DFT results

According to DFT (r2SCAN), U$_{5}$N$_{6}$S$_{4}$ [I4/mmm] (species: H2, start: crystal) has a −ΔE$_{rxn}$ for H$_{2}$ uptake of 0.59 eV per molecule and a H$_{2}$ uptake by weight in the first reaction step of 0.22 %.
At the DFT (r2SCAN) level, Zr$_{5}$ZnSb$_{3}$ [P6$_{3}$/mcm] shows a −ΔE$_{rxn}$ for H$_{2}$ uptake of 0.95 eV per molecule and a H$_{2}$ uptake by weight in the first reaction step of 0.74 %.